DFT results

Compound, Space group, Method, Result
cubic PdTl, "Pm-3m, No. 221", r²SCAN, net magnetic moment μ 0.0 Bohr magnetons per atom
orthorhombic AuSbSe, "Pca21, No. 29", r2SCAN+D4, cell volume per atom 26 Å3/atom
triclinic Al11Re2W2, "P-1, No. 2", r²SCAN, "current spin polarisation (positive for majority spin) 0.0 %; minimum plasma frequency over all directions 1.26 eV; free-carrier plasma frequency along the direction where it is highest 2.61 eV; ρ × λ 59.0 10⁻¹⁶ Ω m²; best-axis resistivity scaling figure of merit ρ_0 × λ 35.6 10⁻¹⁶ Ω m²; resistivity × electron MFP, worst axis 104.0 10⁻¹⁶ Ω m²"
tetragonal AsBiCaMg, "I4/mmm, No. 139", r2SCAN+rVV10, cell volume per atom 26 Å3/atom
trigonal Al20N21Ti36, "P3m1, No. 156", "r2SCAN, from the Fermi surface", average Drude plasma frequency 3.16 eV
CsPCl6, R-3m, r2SCAN+rVV10, cell volume per atom 27 Å3/atom
GeSiP2, P3m1, "r2SCAN+rVV10 with independent particles and HSE06's gap, at long wavelengths", zero-frequency birefringence at the independent-particle level 0.197; independent-particle refractive index in the long-wavelength limit 3.09
hexagonal Ga3Zr5, "P63/mcm, No. 193", r²SCAN, √⟨v_F²⟩ 2.42 10⁵ m/s